DFT results

With DFT-r2SCAN, we obtain for tetragonal Sc4In (No. 87) a Js of 0.25 T and a spin polarization at EF of 10 %. Calculations on orthorhombic Na3POSe3 (No. 36) with DFT-r2SCAN yield a ΔEf of -1.3 eV/atom. With DFT-r2SCAN, we obtain for orthorhombic CaGaF5 (No. 19) an electric field gradient Vzz at Ca of -2.91 ×10²¹ V/m², an asymmetry parameter of the electric field gradient at Ca of 0.99, a magnitude of e²qQ/h at the Ca site of 2.87 MHz, a highest pure quadrupole resonance frequency of calcium of 0.550 MHz, an electric field gradient Vzz at Ga of -7.08 ×10²¹ V/m² and an asymmetry parameter of the electric field gradient at Ga of 0.30. With DFT-r2SCAN, we obtain for La2MnRh3Sb4 (P-4m2) a ΔEf of -0.9 eV/atom. With DFT-r2SCAN, we obtain for tetragonal YZr2Ga4 (No. 139) a free-carrier plasma energy without interband screening of 3.90 eV, a lowest of the three principal unscreened plasma energies of 3.22 eV, a lowest plasmon excitation energy of 14.79 eV, a percentage of solar radiation absorbed by an opaque slab of 47 %, a fraction of daylight transmitted by a 10-nm-thick film of 27 % and a hyperbolic bandwidth of 0.00 eV. With r2SCAN+rVV10, we obtain for triclinic C4H6O6 (No. 2) an electron density-of-states effective mass of 7.1 mₑ, an effective density of states at the conduction band edge at room temperature of 4.8e+20 cm⁻³, a CB1–CB2 separation of 0.40 eV, a mh* of 5.8 mₑ, a mdh* of 9.3 mₑ and an effective density of states at the valence band edge at room temperature of 7.1e+20 cm⁻³. With r2SCAN shifted to the HSE06 gap, we obtain for LiNbSeS (P-3m1) a n∞ of 3.43, a high-frequency dielectric constant of 11.8, a real part of the complex refractive index at 589 nm of 4.65, a long-wavelength birefringence of 0.780, an optical anisotropy Δn (589 nm) of 1.880 and a direct absorption edge (α = 1 μm⁻¹) of 1.80 eV. Calculations on triclinic HoPSe4 (No. 2) with r2SCAN+rVV10 shifted to the HSE06 gap yield a refractive index at 21° from [001] at a wavelength of 589 nm of 2.63, a refractive index at 589 nm in a direction 16° from the b axis of 2.77 and a refractive index at 589 nm nearly parallel to a* of 2.90.